According to r2SCAN+rVV10, SrO-terminated tetragonal SrTiO3(001), hydroxylated and reconstructed, with bridging OH (two Sr each) and lattice OH, and F in place of 0.8 OH per nm² (1.21 nm² surface cell) has a number of severed backbonds in the slab cell of 0.
According to HISS + transition-state theory with r2SCAN prefactors, F occupying the oxygen site in amorphous 1:4:1 In-Ga-Zn oxide (mean value over the sites) (remark: a learned potential made the glass; not checked against measurements; a lower hop is often missed; one hop doesn't show how mobile it is) has a log10 ν for the lowest-barrier F move to another site, ν in s⁻¹, q = +1, at 100 °C of -9.8, a log10 ν for the lowest-barrier F move to another site, ν in s⁻¹, q = +1, at 250 °C of -3.3 and a log10 ν for the lowest-barrier F move to another site, ν in s⁻¹, q = +1, at 400 °C of 0.3.
According to r2SCAN ΔSCF, the In–Si complex (InGe–SiGe) in germanium-I (at the measured lattice, charge -1, atom: Ge with 3 Ge at 2.43 Å and 1 In at 2.56 Å, 2.6 Å from the defect) (remark: such values missed their lab check; one k-point can split like atoms by about 0.3 eV) has a Ge 2p binding energy shift with respect to the pristine bulk of -0.61 eV, an initial-state contribution to the Ge 2p core-level shift relative to the perfect crystal of -0.58 eV and a final-state contribution to the Ge 2p core-level shift relative to the perfect crystal of -0.03 eV.
At the DD-r2SCAN + one-dimensional multiphonon theory with HSE06 coupling level, Sb on Al's site in rhombohedral LaAlO3 (R-3c) (net spin 1 μB at charge +1 and 0 μB at charge 0) (remark: one charge is never the lowest (negative U); other routes probably dominate; such values missed their lab check badly, and real capture can be far faster) shows a σ_n (direct multiphonon, 300 K, q = +1) of 2.3e-17 cm².
At the DFT-HSE06 level, the Mg–Ta complex (MgHf–TaHf) in monoclinic hafnium(IV) oxide (charge -2, spin 1/2, about C1 symmetry, nucleus: O with 1 Hf at 1.97 Å, 1 Ta at 1.99 Å and 1 Mg at 2.15 Å, 1.99 Å from the atom with the most spin) shows a p-projected spin magnetization within the atom's PAW sphere of 0.003 electrons.
At the HSE06 on r2SCAN geometries level, an O atom (bonded to 3 Ga at 1.83 to 2.00 Å) in a-InGaO (In:Ga = 1:5) (pristine, quenched model 3) (remark: such values missed their lab check; a learned potential made the glass) shows a ¹⁷O quadrupolar coupling constant C_Q of 4.38 MHz.
According to transition-state theory on rev-vdW-DF2//r2SCAN+rVV10, the reaction O-WCl4* + Si2H6 → O-WHCl3* + SiH2(SiH3)Cl (ligand swap with a co-reactant; following O-H* + WCl5 → O-WCl4* + HCl; the grafted W is bonded to one O and one OH of the surface) on α-cristobalite SiO2(101) surface with a single-silanol density of 4.9 nm⁻² (1.63 nm² surface cell) (remark: not checked against measurements; the reference surface relaxed to a lower form) has a log rate (base 10, s⁻¹ per free site) with the gas at 1 Torr as the initial state, at 100 °C of -5.8, a log rate (base 10, s⁻¹ per free site) with the gas at 1 Torr as the initial state, at 200 °C of -4.0, a log rate (base 10, s⁻¹ per free site) with the gas at 1 Torr as the initial state, at 300 °C of -2.8, a log rate (base 10, s⁻¹ per free site) with the gas at 1 Torr as the initial state, at 400 °C of -2.0, a log10 k (s⁻¹) for barrier crossing from the adsorbed state, 100 °C of 0.8 and a log10 k (s⁻¹) for barrier crossing from the adsorbed state, 200 °C of 3.3.
According to DFT-r2SCAN, O interstitial near the o-Hf0.5Zr0.5O2(100)/a-SiO2 interface (1.2 Å from interface 1 on the a-SiO2 side, q = +2: 1 O + 1 Si neighbours, q = -2: 1 Hf + 1 Si neighbours) (remark: one site in one model; includes a wider rearrangement of the stack; the defect moves or rebonds away from this site; its depth differs with its charge; the same calculation in HSE06 missed its lab check) has a U_eff = E(q+1) + E(q−1) − 2E(q) at q = +1 of 1.08 eV and a U_eff = E(q+1) + E(q−1) − 2E(q) at q = 0 of 0.78 eV.
According to DFT-HSE06, the Si_2Ge≡Ge• dangling bond with added F, near the SiO2/relaxed Si0.5Ge0.5(001) interface (0.9 Å deep in Si0.5Ge0.5, measured from interface 1) (remark: one site in one model; the site was built around H, so may be tight; a lower structure may be missing; not checked against measurements) has an energy change upon passivation, with atoms supplied by or released as F2 molecules and the Fermi energy at the center of the Si0.5Ge0.5 bandgap (negative when exothermic) of -3.91 eV and a ΔE_r of passivation by HF releasing 1/2 H2 (ΔE_r < 0 exothermic), E_F = midgap of Si0.5Ge0.5 of -1.00 eV.
At the DFT-r2SCAN level, an unsupported (110) film with a thickness of 1.16 nm, made of Al2Sc (Fd-3m) (9 atomic layers, Al-terminated on both sides, T = 300 K, transport along [1-10]) (remark: not checked against measurements) shows a width-normalized ballistic conductance at ΔE_F = -0.2 eV of 9.59 G₀/nm, a width-normalized ballistic conductance at ΔE_F = -0.1 eV of 8.30 G₀/nm, a width-normalized ballistic conductance at ΔE_F = +0.1 eV of 5.87 G₀/nm and a width-normalized ballistic conductance at ΔE_F = +0.2 eV of 6.95 G₀/nm.
At the r2SCAN+rVV10 level, single Ca atom on free-standing ML 1T-PtS2 with a top-bottom S vacancy pair at the shortest possible separation (adsorbed state, 46-atom supercell of the sheet) shows a highest occupied level relative to vacuum on the atom side of -5.19 eV and a LUMO energy relative to the vacuum level on the atom's side of -4.52 eV.
At the HSE06 at r2SCAN's lattice level, the Ag–N complex (AgZn–NO) in wurtzite zinc monoxide (P6_3mc) (q = +2, point group C1, approximately Cs) shows a length of the defect's N-O bond of 1.250 Å.
At the r2SCAN+rVV10 level, the reaction Ga-O + HF → Ga-F + H-O of one molecule with one Ga-O bond in amorphous Ga2O3 (at one 1.84 Å bond picked for a low transition state, with the attacked Ga bonded to 4 O, and the leaving O to 3 Ga at angles of 94° and 118° to the bond) (remark: a learned potential made the glass) shows a zero-point vibrational energy correction for the pre-reactive complex with respect to the separated molecule and glass of 0.05 eV.
According to RPBE, bulk fcc Cu without defects (strained along the (11-1) normal at 0 K, transverse cell clamped, shear-free, in the smallest cell so no slip can occur) (remark: not checked against measurements) has a theoretical tensile strength (peak normal stress) of 18.8 GPa.
At the r2SCAN+rVV10 level, the reaction Si-H* + TaCl5 → Si-Cl* + TaHCl4 (ligand's swap with surface hydrogen) on H-saturated Si(100)-2×1 (two H per dimer, one on each Si) (1.18 nm² supercell) (remark: not checked against measurements) shows a reaction barrier with respect to the adsorbed initial state of 1.06 eV, a barrier height measured from the separated reactants of 0.29 eV, a reverse energy barrier from the product state before desorption of 0.36 eV and an overall kinetic barrier (largest E_later − E_earlier over all pairs of states, counting desorption) of 1.14 eV.
According to LAK on r2SCAN geometries, arsenic-doped diamond (Fd-3m, 0.781% of C sites substituted, 1.4×10²¹ cm⁻³) (periodically doped with neutral impurities, r2SCAN cell parameters from before doping, excluding SOC) (remark: not checked against measurements) has a n/N_D of 1.